Simulation summary

## a free-standing (001) film of 8 cation layers cut from polar orthorhombic (Pca21) HfO2, polar axis c, with 1 × (F⁻ added on the positive face and O replaced by F on the negative face) per 26 Å² cell
one-shot HSE06 on r2SCAN+rVV10 orbitals and geometries results
remark: not checked against measurements
surface energy (mean of both faces, relative to the crystal and free HF and H2O at 0 K): 1.08 J/m2
energy relative to the bulk monoclinic (P21/c) phase and free HF and H2O at 0 K: 293.5 meV per cation
energy of the crystal that it was cut from relative to the bulk monoclinic (P21/c) phase: 71.9 meV per cation

## slab model of the monoclinic Hf0.5Zr0.5O2 (001) surface (P21/c, free-standing, 6 cation layers), ordered in alternate Hf and Zr planes, both in-plane lattice constants strained by +1.5%, zero adsorbate coverage
PBEsol on r2SCAN+rVV10 geometries results
remark: not checked against measurements
surface energy (mean of both faces, relative to the equally strained crystal): 1.65 J/m2
energy relative to the bulk monoclinic (P21/c) phase without strain: 492.1 meV per cation
energy of the equally strained crystal that it was cut from relative to the bulk monoclinic (P21/c) phase without strain: 22.3 meV per cation
magnitude of the difference between its faces' vacuum levels: 0.08 eV